First-principles data

Crystal  Symmetry  System  Theory  Magnetic moment of In [μB]
Co  Fm-3m  solute element In at the (111)-oriented free surface, substitutional In in the topmost Co layer midway between close-packed steps (type B, triangular microfacet), In–In spacing 7.3 Å in the step direction, unreconstructed vicinal (332) with 11.3 Å terraces  RPBE on rescaled PBEsol geometries  0.1